Computed values

We ran CCSD(T)//PBE0-D3(BJ) on the gas-phase reaction Te(NMe2)2 + NH3 → Te(NH2)(NMe2) + HNMe2 (remark: not checked against measurements; the barrier from the reactants' complex may be much higher) and found that its enthalpy of activation, ΔH‡, at T = 298 K for a single step, with separated reactants as the zero of enthalpy is 77.2 kJ/mol. We ran r2SCAN+rVV10 with PBEsol's Born charges and ε∞ on SrTiO3 in the perovskite structure with 1 H_i and 1 Ti-site Y per 4 f.u. (most favorable arrangement found, cell and ions relaxed, space group P1, pseudo-cubic axes with a ≤ b ≤ c, monodomain fixed-strain response at 0 K) (remark: this method missed its lab check; the cell is polar, so this may be a frozen ferroelectric's response; omits the quantum motion that keeps real SrTiO3 non-polar) and found that its lowest principal static k-value is 22.5, its intermediate principal static dielectric constant is 61.5 and its largest principal static dielectric constant is 80.5. When a surface Zn atom (bonded to 3 O, and to O of the adsorbate; 1.6 Å below the adsorbate-free surface's top heavy atom) beside intact adsorbed iPrOH on bare amorphous InGaZnO4 (coverage 0.86 per nm²) is calculated with PBEsol ΔSCF on r2SCAN+rVV10 geometries (remark: its lab check passed, but had no case like this; one small patch, and a learned potential made the glass; its calibration, in a metal, may not carry over), the Zn 2p3/2 core-electron binding energy (CEBE) from the adsorbate-free substrate's vacuum level on a scale anchored to one measured line is 1027.31 eV. We ran DFT (LDA) on rutile TiO2 with 1 Ge for Ti in 8 formula units ((110) film at +2% biaxial strain, space group Cm, the ideal rutile cell's axes a ≤ b, single domain at 0 K and fixed strain) (remark: the same calculation in r2SCAN+rVV10 missed its lab check; functionals disagree on whether it's polar; for one orientation of the dopants; the soft mode is very sensitive to the pseudopotentials; the cell is polar, so this may be a frozen ferroelectric's response; undoped rutile TiO2 comes out much too soft) and found that its lowest principal static k-value is 151, its intermediate principal static dielectric constant is 262 and its largest principal static dielectric constant is 530. When the H_i defect in a W(001)–orthorhombic Hf0.5Zr0.5O2–W(001) heterostructure (interface #1, 1.4 Å from the electrode's outermost atomic layer, 7.5×10¹³/cm²) is calculated with LAK (remark: one site in one model), the number of electrons donated to the metal gate by the defect, Bader partitioning is -0.46 and the q_B(H), the net Bader charge is -0.65 e. We ran DFT-r2SCAN on an O atom (bonded to 3 Ga; 3.02 Å from the defect) at an O vacancy (charge 0; the missing O was bonded to 1 In and 2 Ga; nearest metals Ga at 1.5 Å, In at 1.9 Å, Ga at 2.4 Å, Ga at 2.7 Å and Ga at 3.5 Å) in indium gallium oxide (amorphous, 3 In per 1 Ga) (remark: such values missed their lab check; a learned potential made the glass) and found that its ¹⁷O quadrupole coupling constant (C_Q) is 7.12 MHz and its electric field gradient asymmetry parameter is 0.40. When interstitial H near the interface of amorphous HfO2 on amorphous InGaZnO4 (3.7 Å into the amorphous HfO2 from interface 2, bonded to 1 O at charge +1, bonded to 2 Hf at charge -1) is calculated with HISS (remark: one site in one model; shallow levels aren't counted), the charge state stable throughout the band gap of amorphous InGaZnO4 is 1 e. When gaseous SeF3⁻ (singlet, anion of: selenium trifluoride) is calculated with ωB97X-D3(BJ), the harmonic wave number ν̃ of vibration 1 of 6 in order of increasing energy is 202 1/cm, the harmonic wave number ν̃ of vibration 2 of 6 in order of increasing energy is 223 1/cm, the harmonic wave number ν̃ of vibration 3 of 6 in order of increasing energy is 314 1/cm, the harmonic wave number ν̃ of vibration 4 of 6 in order of increasing energy is 430 1/cm, the harmonic wave number ν̃ of vibration 5 of 6 in order of increasing energy is 454 1/cm and the harmonic wave number ν̃ of vibration 6 of 6 in order of increasing energy is 644 1/cm. When NO/h-BN (freestanding monolayer) (adsorbed without dissociation, 0.74/nm²) is calculated with r2SCAN+rVV10, the net Bader charge of the adsorbate is -0.03 e, the vacuum level shift ΔE_vac due to adsorption is 0.03 eV and the absolute net spin population of the adsorbate from Hirshfeld analysis is 0.98 μB. When cubic C (space group Fd-3m) (compression ∥ [110], all other σ_ij = 0) is calculated with HSE06 on r2SCAN geometries (remark: on a coarse k-mesh that may miss the band edges), the band gap at the r2SCAN maximum stress is 0.00 eV. When a surface O atom (bonded to H and Ge; level with the surface's top heavy atom; one of 4 alike) of Ge(100)-(2×1):H,OH with one of each on every dimer and all OH along the same edge of the row is calculated with HSE06 ΔSCF on r2SCAN+rVV10 geometries, the O 1s binding energy (referenced to the vacuum level, calibrated to one measured line) is 536.06 eV. When Mo randomly substituted for Ta in cubic TaC (space group Fm-3m) (mean over directions with stationary atoms, defect-to-lattice-site ratio 2.9:100, or 6% of the tantalum positions) is calculated with LDA + Kubo-Greenwood on PBEsol geometries (remark: not checked against measurements), the ρ_res is 13.4 μΩ-cm and the concentration-normalised residual resistivity of the defects is 4.6 μΩ cm per % of sites.